Calculated properties

HgAl2S4 in No. 227 by r²SCAN+rVV10 → mean sound velocity (Debye average) 2.99 km s⁻¹, fastest elastic wave speed in any crystal direction 5.96 km s⁻¹, min. single-crystal sound speed (all directions) 1.89 km s⁻¹, polycrystalline acoustic impedance 25.3 MRayl, κ_min (Cahill, 300 K) 0.76 W m-1 K-1
PbSb2Te4 in R-3m by vdW-DF-cx → calculated direct gap Eg^dir 0.12 eV
Cd2Co3O8 in No. 12 by DFT (r2SCAN) → cell volume per atom 11 Å3/atom
MnNiAs in No. 62 by r²SCAN, for the best-conducting or the mean polarisation (remark: above a zero of ε1 at 1.33 eV that is too damped to count) → lowest plasmon energy ħω_p (highest-conductivity or averaged polarization) 19.26 eV
BaPdS2 in No. 63 by a photodiode's simulation (drift-diffusion, with HSE06's gap and AMSET on r²SCAN+U's bands) → photodiode f_3dB 5.72 GHz, bandwidth-efficiency product 5.72 GHz, photodiode saturation current density 1170.4 A/cm²
NbBr2Cl2 in No. 71 by r²SCAN's bands fitted to HSE06's (with spin-orbit coupling) → input bandgap (HSE06+SOC) 2.01 eV
VSbO5 in No. 9 by DFT (r2SCAN) → optical dielectric constant calculated with r2SCAN 4.42
Hf(CN2)2 in No. 60 by DD-RSH-CAM with spin-orbit coupling → calculated bandgap difference (lowest direct − fundamental, DD-RSH-CAM) 0.04 eV
NaAg4Ga2 in No. 139 by DFT (r2SCAN) → calculated energy gap 0.0 eV
ZnInAsSe in No. 31 by r²SCAN with the gap of HSE06, with independent particles → largest principal value of the long-wavelength refractive index n∞ 2.95, WDD single-effective-oscillator energy Eo 3.4 eV
Cd2OS in I-42d by DFT (r2SCAN) → modulus of rigidity (G) 16 GPa, tensile modulus 46 GPa
Ag2ZnGeTe4 in I-4 by hybrid DFT (HSE06) → calculated direct gap Eg^dir 0.92 eV, density ρ 5.83 g cm⁻³, decomposition energy (negative if stable) -14 meV atom⁻¹